19H-SiC, biaxial ε∥ = +1%, (10-10) plane
functional: non-SCC DFTB (tight binding)
elastic strain energy: 3.135 meV atom⁻¹
avg. in-plane stress (+ = tension): 4.580 GPa